DFT results

Q: What does GGA-PBEsol give for SrZn2Cl2F4 in Cm (remark: doubtful: the cell and its end members may not have kept one structure)?
A: The excess enthalpy over a mechanical mixture of C2/m SrZn2F6 and C2/m SrZn2Cl6 is 26.89 meV/atom.